* SiOCH, modeled as methylated amorphous SiO2 with 2.8 Si-CH3 and 1.4 OH per nm², reaction O-[C6H15Si]* + Ru(EtCp)2 → O-Ru(EtCp)* + [C6H15Si]EtCp (Ru(EtCp)2 = bis(ethylcyclopentadienyl)ruthenium) at a full inhibitor layer of butyl(dimethylamino)dimethylsilane (bound by SiMe2(nBu)(NMe2) + H* → SiC6H15* + C2H7N; 0.7 per nm²), surface cell area 1.45 nm², p = 10 Pa: transition-state theory on ωB97M-V//r2SCAN+rVV10 (remark: not checked against measurements; a higher saddle may lie on the way; from a constrained structure, not a true saddle; one patch of a glass that a learned potential made; the slab may have a lower form; with estimated vibrations) log10 of the rate constant of the reaction from the adsorbed state in s⁻¹ (250 °C) -23.8